At the HSE06 level, Mg2O4Si [P-3m1, no. 164] ((0001) in-plane biaxial strain of -0.8%) shows a CBM effective mass of 0.41 m0.
According to r2SCAN, Sr3Mg2Cu2As4 [P-3m1] has a CBM effective mass of 0.63 m0.
According to PBEsol, wurtzite TeZn (uniaxially strained by -2% along [11-20]) has a CBM effective mass of 0.09 m0. As measured, unstrained TeZn (phase not stated) has an electron mass of 0.124 m_e (1.5 K, polaron mass).
At the r2SCAN level, NaO7ScV2 [C2, no. 5] shows a CBM effective mass of 1.96 m0.
According to LDA, C4H5NO4S [P-1] has a CBM effective mass of 2.69 m0.
At the PBEsol level, CdMnS2 [Cm, no. 8] ((100) in-plane biaxial strain of +1%) shows a CBM effective mass of 0.25 m0.
At the AM05 level, Cs3RbOI2 [Immm] shows a CBM effective mass of 0.34 m0.
At the r2SCAN level, AlBa2O6Ta [Fm-3m, no. 225] shows a CBM effective mass of 0.92 m0.
At the PBEsol level, SrSnF6 [R-3m] shows a CBM effective mass of 0.57 m0.
At the HLE17 level, Ca2Se4Sn [Cmmm, no. 65] shows a CBM effective mass of 0.29 m0.
At the r2SCAN level, In2S3 [R-3c] (+1.5% uniaxial strain along [0001]) shows a CBM effective mass of 0.10 m0.
According to r²SCAN+rVV10, C3H5NTe2 [P-1] has a CBM effective mass of 1.12 m0.